Rh4Fe3Ge in P4/mmm by r2SCAN meta-GGA → Js 0.43 T, spin polarization at the Fermi level -37 %
Zn5Sc in P6/mmm by r2SCAN meta-GGA → mean net atomic charge of Sc from Bader analysis 1.54 e, mean net atomic charge of Zn from Bader analysis -0.31 e
Pd9MnSc2 in P4/mmm by r2SCAN meta-GGA → elastic stiffness C11 202 GPa, elastic stiffness C12 137 GPa, elastic stiffness C13 137 GPa, elastic stiffness C33 200 GPa, elastic stiffness C44 85.7 GPa, elastic stiffness C66 86.6 GPa
Mo4W8V in R-3m by r2SCAN meta-GGA → mean net atomic charge of V from Bader analysis 0.84 e, mean net atomic charge of W from Bader analysis -0.16 e, mean net atomic charge of Mo from Bader analysis 0.11 e